r2SCAN+rVV10 gives trigonal GaSiSe3 [No. 162] an average atomic basin volume of gallium from Bader analysis of 12.7 Å^3, an average atomic basin volume of silicon from Bader analysis of 10.4 Å^3 and an average atomic basin volume of selenium from Bader analysis of 30.7 Å^3. r²SCAN gives Mn7Ru6 [C2] a Mn–Mn nearest-neighbor distance of 2.34 Å, a Ru–Ru nearest-neighbor distance of 2.40 Å and a Mn–Ru nearest-neighbor distance of 2.58 Å. r2SCAN+U predicts that cubic ScFeCa3Si3O12 [No. 206] has a volume of 11.2 Å³ per atom. r²SCAN gives Cs3ZnF6 [C2/m] a resistivity × MFP, worst axis of 51.4 ×10⁻¹⁶ Ω m² and a current spin polarization of -100 %. r2SCAN+U gives PbV6O11 [Cc] a linear pressure coefficient of Eg of -11.6 meV/GPa, a theoretical dE_g/d ln V of 1.89 eV, a theoretical V(∂Eg^dir/∂V) of 1.62 eV, a logarithmic volume derivative of the magnetic moment of 0.26 and a hydrostatic bulk modulus of 162 GPa. r2SCAN+rVV10 predicts that MgIn4GeSe8 [R3m] has a formation enthalpy of -0.69 eV per atom. r²SCAN gives trigonal ScMgSe2 [No. 164] a volume of 20.4 Å³ per atom. r²SCAN predicts that tetragonal NiYSb2 [No. 129] has a ħω_p (intraband, unscreened) of 4.27 eV, a lowest of the three principal unscreened plasma energies of 2.47 eV, a lowest volume plasmon energy Ep of 15.52 eV, a localised surface plasmon Q factor (−ε1/ε2) for 633 nm light of 0.11, a solar absorptance αs (opaque) of 40 % and a VLT (10 nm film) of 34 %. r2SCAN+rVV10 gives monoclinic Gd2CaPo4 [No. 10] an electron density-of-states effective mass of 0.61 m_e, an effective density of states in the conduction band at 300 K of 1.2e+19 cm⁻³, an energy difference from the first conduction band to the next with the same spin of 0.06 eV, a valence-band hole effective mass of 0.52 m_e, a m*_DOS,h of 0.64 m_e and a VB effective density of states at 300 K of 1.3e+19 cm⁻³. r2SCAN+rVV10 shifted to the HSE06 gap predicts that rhombohedral BeK2Rb2As2 [No. 166] has a long-wavelength index of refraction of 2.18, a high-frequency dielectric constant of 4.77, an index of refraction at 589 nm of 2.53, a long-wavelength refractive-index anisotropy of 0.319, a birefringence (λ = 589 nm) of 0.527 and a direct absorption onset at α = 1 μm⁻¹ of 2.32 eV. r²SCAN gives orthorhombic Pt2CrSi3 [No. 26] a formation enthalpy of -0.51 eV per atom. r2SCAN+rVV10 gives triclinic C9H6S2 [No. 2] a linear pressure coefficient of Eg of -103 meV/GPa, a theoretical dE_g/d ln V of 1.23 eV, a theoretical V(∂Eg^dir/∂V) of 1.23 eV and a hydrostatic bulk modulus of 11.9 GPa. r²SCAN gives LaMnRuAs2 [I-4m2] a La 5d PDOS per atom integrated over occupied states of 2.2, a La 4f PDOS per atom integrated over occupied states of 0.2, an occupied La 4f band center relative to the Fermi level of -2.00 eV, a Mn 3d PDOS per atom integrated over occupied states of 5.6, an occupied Mn 3d band center relative to the Fermi level of -3.16 eV and a Ru 4d PDOS per atom integrated over occupied states of 7.4. r²SCAN gives monoclinic Fe4ScB4 [No. 11] a formation enthalpy of -0.30 eV per atom. HSE06 predicts that orthorhombic TbNaGeO4 [No. 62] (remark: 4f levels left out) has a theoretical energy band gap of 5.46 eV. r²SCAN predicts that orthorhombic PtIrMo [No. 44] has an elastic stiffness constant C44 of 221 GPa, an elastic stiffness constant C55 of 112 GPa and an elastic stiffness constant C66 of 212 GPa. r²SCAN predicts that orthorhombic Al2Ag3Mg3 [No. 71] has a mean Bader charge on magnesium atoms of 1.56 e, a mean Bader charge on silver atoms of -1.52 e and a mean Bader charge on aluminum atoms of -0.06 e. HSE06 gives hexagonal Mg3YP3 [No. 194] a theoretical minimum vertical gap between the valence and conduction bands of 2.28 eV and a theoretical band gap including spin-orbit coupling of 1.44 eV. r2SCAN+rVV10 gives orthorhombic Ag3SbTe4 [No. 31] an Ag–Te nearest-neighbor distance of 2.74 Å and a Sb–Te nearest-neighbor distance of 2.76 Å. r²SCAN predicts that tetragonal LuSb2O4Cl [No. 123] has an elastic stiffness constant C11 of 201 GPa, an elastic stiffness constant C12 of 115 GPa, an elastic stiffness constant C13 of 35.2 GPa, an elastic stiffness constant C33 of 99.8 GPa, an elastic stiffness constant C44 of 29.7 GPa and an elastic stiffness constant C66 of 115 GPa. r²SCAN predicts that trigonal PaCsH2F8 [No. 147] has an average atomic basin volume of cesium from Bader analysis of 35.6 Å^3, an average atomic basin volume of protactinium from Bader analysis of 15.7 Å^3, an average atomic basin volume of hydrogen from Bader analysis of 1.1 Å^3 and an average atomic basin volume of fluorine from Bader analysis of 17.0 Å^3. r²SCAN predicts that monoclinic InSr3Ba [No. 14] has a Ba 5p PDOS per atom integrated over occupied states of 6.0, an occupied Ba 5p band center relative to the Fermi level of -14.48 eV, an In 5s PDOS per atom integrated over occupied states of 1.7, an occupied In 5s band center relative to the Fermi level of -4.96 eV, an In 5p PDOS per atom integrated over occupied states of 3.8 and an occupied In 5p band center relative to the Fermi level of -0.77 eV. r²SCAN predicts that tetragonal InPtRhZr [No. 119] has a main component Vzz of the EFG tensor at Zr of -1.17 ×10²¹ V/m², a zirconium electric field gradient (EFG) asymmetry parameter of 0.00, a magnitude of the Zr quadrupole coupling constant of 4.97 MHz, a highest Zr NQR frequency of 1.49 MHz, a main component Vzz of the EFG tensor at Rh of -6.59 ×10²¹ V/m² and a rhodium electric field gradient (EFG) asymmetry parameter of 0.00. r²SCAN gives Hf5P6 [C2/m] a volume of 19.2 Å³ per atom. r²SCAN predicts that orthorhombic Ru4VTi3 [No. 47] has a shear modulus μ of 114 GPa, an elastic modulus (E) of 294 GPa, a Poisson's ratio σ of 0.29, a density of 8.78 g/cm3, a hydrostatic bulk modulus of 233 GPa and a universal anisotropy of 0.21. HSE06 gives tetragonal TbSF [No. 129] (remark: 4f levels left out) a theoretical energy band gap of 2.17 eV. r²SCAN predicts that monoclinic Zn3V4Hf2C3 [No. 15] has a main component Vzz of the EFG tensor at Hf of 12.4 ×10²¹ V/m², a hafnium electric field gradient (EFG) asymmetry parameter of 0.31, a magnitude of the Hf quadrupole coupling constant of 1008 MHz and a highest Hf NQR frequency of 214 MHz. r²SCAN predicts that hexagonal Cs3SbF8 [No. 186] has a Sb–F nearest-neighbor distance of 1.96 Å and a Cs–F nearest-neighbor distance of 3.00 Å. r²SCAN predicts that Ba2MgReN4 [P21/m] has a lightness (L*) of 46, an a* value of -2, a color parameter b* of -8 and a CIELAB chroma C* of 9. r2SCAN+rVV10 shifted to the HSE06 gap predicts that rhombohedral AcSrAsSe [No. 160] has a theoretical E_onset − Eg of 0.26 eV, a direct absorption onset at α = 10 μm⁻¹ of 2.09 eV, a linear absorption coefficient (direct transitions, 589 nm) of 10 per μm and an ideal PCE at 0.5 μm absorber thickness (direct transitions only) of 22.5 %. r²SCAN gives orthorhombic Zr3SiN [No. 63] a Re(ε) at 633 nm of 2.4 and an imaginary part of the dielectric constant at a wavelength of 633 nm of 16. r²SCAN predicts that tetragonal Al7PdSr2 [No. 115] has a main component Vzz of the EFG tensor at Sr of -1.65 ×10²¹ V/m², a strontium electric field gradient (EFG) asymmetry parameter of 0.64, a magnitude of the Sr quadrupole coupling constant of 12.2 MHz, a highest Sr NQR frequency of 1.96 MHz, a main component Vzz of the EFG tensor at Pd of -1.99 ×10²¹ V/m² and a palladium electric field gradient (EFG) asymmetry parameter of 0.00.